Calculated properties

crystal; space group; system; method; remark; result
FeSe2; Pa-3, cubic; (001) surface plane, slab thickness = 5.7 Å; DFT-PBE; doubtful; ionization potential 4.45 eV
LiBiO3; R-3c, rhombohedral; (11-20) surface plane, slab thickness = 8.2 Å; DFT-PBE; -; electron affinity 7.03 eV